Compound  System  Theory  Remark  Lower limit of the decimal logarithm of the uptake rate on W covered with O relative to that on Si₃N₄ at 400 °C  Lower limit of the decimal logarithm of the uptake rate on W covered with O relative to that on Si₃N₄ at 550 °C  Upper bound of log₁₀(rA/rB) with A = O-covered W and B = Si₃N₄ at 400 °C  Upper bound of log₁₀(rA/rB) with A = O-covered W and B = Si₃N₄ at 550 °C
W(110), with half a layer of O in threefold hollows (2×1) versus amorphous Si3N4 with 4.3 NH2 and 4.3 NH per nm²  initial uptake of MoF6 with no inhibitor, precursor at 10 Pa  transition-state theory on r2SCAN+rVV10 (no better than guessing on published processes)  this method missed its lab check on sticking probabilities; first steps on ideal surfaces, not a film's selectivity; one patch of a glass that a learned potential made; the limits are for a further step that takes 1 s or no time; the slab has a lower form; this approach missed its lab check on selectivity  -0.8  -2.7  1.0  1.7